Computed values

r2SCAN gives Sc3MnFe8 (space group R3m) a mean atoms-in-molecules (AIM) basin volume for Sc of 10.9 Å^3, a mean atoms-in-molecules (AIM) basin volume for Mn of 14.6 Å^3 and a mean atoms-in-molecules (AIM) basin volume for Fe of 15.5 Å^3.
r2SCAN predicts that WPdAu (space group No. 129) (remark: metallic, and in good metals electrons carry most of the heat) has a bulk-to-shear modulus ratio of 4.61, a compressional wave velocity of 3.94 km s⁻¹, a transverse sound velocity of 1.62 km s⁻¹, a Debye velocity of 1.83 km s⁻¹, a T$_D$ of 216 K and an amorphous limit of the lattice thermal conductivity of 0.63 W m⁻¹ K⁻¹.
r2SCAN+U predicts that Mn<sub>2</sub>YO<sub>6</sub> (space group P-31m, No. 162) (remark: metallic, and in good metals electrons carry most of the heat) has a bulk-to-shear modulus ratio of 2.83, a compressional wave velocity of 7.12 km s⁻¹, a transverse sound velocity of 3.49 km s⁻¹, a Debye velocity of 3.92 km s⁻¹, a T$_D$ of 520 K and an amorphous limit of the lattice thermal conductivity of 1.6 W m⁻¹ K⁻¹.
r2SCAN+rVV10 predicts that Cs3Na2I3Br2 (space group I4/mmm) has an electron mass m* in the basal (ab) plane of 0.37 m_0 and a m$_e$*[001] of 0.34 m_0.